With WC, we obtain for aluminum-site copper (Cu_Al) in B2 RuAl [Pm-3m, No. 221] (1-in-16 replacement) (remark: doubtful: it includes the strain energy of another functional's geometry) a substitution energy of 2.20 eV.
Calculations on a neutral S-on-Al antisite in AlSnS2 [R-3m] (28-atom cell, from the pure elements) with r2SCAN yield a defect formation energy of 4.74 eV.
Calculations on boron-site bromine (Br_B) (6-fold site) in Ru2B3 (ruthenium boride) [P6_3/mmc, No. 194] (1-in-24 replacement) with r2SCAN yield a density of states within about 0.4 eV of the Fermi level of 0.344 states/eV per atom.
Calculations on ordered HfS0.2Se1.8 [Cm, No. 8] with rev-vdW-DF2 yield a calculated band gap of 0.38 eV.
With PBEsol, we obtain for the InGaAl2P2Sb2(010) surface [Cm, No. 8] (d_slab = 10.4 Å) a surface energy of 0.46 J/m².
With r2SCAN, we obtain for CaMgGa2 [P4/mmm] a lattice constant a of 3.457 Å and a lattice constant c of 7.029 Å.
Calculations on a (110) film of SrSiAs2 (about 10 Å thick (on the ordered crystal's own axes), with Sb for the outermost As) with PBEsol yield an electron affinity of 3.51 eV.
With PBEsol, we obtain for the (100) face of Ti5ZnSb2 (titanium zinc antimonide) [I4/mcm, No. 140] (d_slab = 10.4 Å) a calculated band gap of 0.00 eV.
Calculations on a neutral Al-on-Ti antisite (site 1 of 2) in Ti2Ir2Co2ZnAl [P-4m2] (32-atom cell) with r2SCAN yield a mean outward shift of the defect site's first shell of neighbours of -0.014 Å and a largest shift of a host atom of 0.016 Å.
With MVS, we obtain for the Ca-Mg-Al compound Ca6Mg5Al [Immm, No. 71] a density of states within about 0.4 eV of the Fermi level of 0.611 states/eV per atom.
Calculations on Ba4Se2IBr [P2/m] with r2SCAN+D3(BJ)-ATM yield a density of states within about 0.4 eV of the Fermi level of 0.433 states/eV per atom.
With r2SCAN, we obtain for a neutral In vacancy in SrCuInSe3 [P21/m] (24-atom cell) a mean outward shift of the defect site's first shell of neighbours of 0.102 Å and a largest shift of a host atom of 0.396 Å.
Calculations on a neutral hafnium antisite on the aluminum site (Hf_Al) (site 1 of 2) in Hf-Zr-Al compound HfZr12Al3 [P4/mmm, No. 123] (32-atom cell, chemical potentials of the pure elements) with SevenNet-0 (machine-learned potential) yield a defect formation energy of 1.38 eV.
With PBEsol, we obtain for a neutral palladium antisite on the titanium site (Pd_Ti) (site 1 of 2) in Y-Ti-Pd compound YTi3Pd12 [P4/mmm, No. 123] (supercell size: 32 atoms) a density of states within about 0.4 eV of the Fermi level of 0.611 states/eV per atom.
Calculations on a freestanding sheet of Ti2MoS6 (titanium molybdenum sulfide) with r2SCAN yield a lattice constant a of 5.721 Å, a mean distance to the nearest neighbour of 2.409 Å, a height between the outermost atoms of 3.014 Å and a mean distance from Ti to its 6 nearest neighbours of 2.447 Å.
Measurements on KBr (Fm-3m) find an ionisation energy of 8.37 eV (photoelectric threshold). With PBEsol+D3(BJ), we obtain for the (001) surface of rock-salt KBr [Fm-3m] (16.4 Å film) an ionization potential of 5.74 eV.
Calculations on the (11-20) face of La2NiCuO6 (lanthanum nickel copper oxide) [R-3, No. 148] (d_slab = 10.9 Å) with r2SCAN yield a work function of 5.74 eV.
With PET-OMat-S (machine-learned potential), we obtain for germanium-site phosphorus (P_Ge) (next to 3 Si and 1 Sn) in SnSi5Ge6 [P2, No. 3] (1-in-12 replacement) a substitution energy of 0.09 eV.
Calculations on VGaO3 (vanadium gallium oxide) [Cmcm, No. 63] with BEEF-vdW (remark: not the ground state) yield a net moment of 0.40 μB per atom.
Calculations on the Sc5Sb4S(100) surface [I4/mmm, No. 139] (d_slab = 4.0 Å) with HSE06 yield a density of states within about 0.2 eV of the Fermi level of 0.289 states/eV per atom.
With PBEsol, we obtain for the (11-20) face of Sc-Ag-Sn compound ScAgSn [P-6m2, No. 187] (d_slab = 4.7 Å) a work function of 4.34 eV.
Calculations on the Co-Pd compound Co5Pd3 [R3m, No. 160] with PBEsol yield a net moment of 1.20 μB per atom.
Calculations on the (001) face of Y-Co-Cu compound Y6CoCu5 [Immm, No. 71] (d_slab = 14.4 Å) with r2SCAN+rVV10 (remark: doubtful: it includes the strain energy of another functional's geometry) yield a surface energy of 1.29 J/m².
With OFR2, we obtain for the BeGeN2(110) surface [I-42d, No. 122] (d_slab = 8.9 Å) (remark: doubtful: it includes the strain energy of another functional's geometry) a surface energy of 2.31 J/m².